First-principles data

Crystal, Symmetry, Case, Theory, Result
PtS2, "P-3m1, trigonal", at the lattice parameters of NiS2, r2SCAN+D3(BJ), bulk elastic modulus 114 GPa
NbMnAl, P63/mmc, spins alternating (11-20) planes, HISS, average volume per atom 16.6 A^3/atom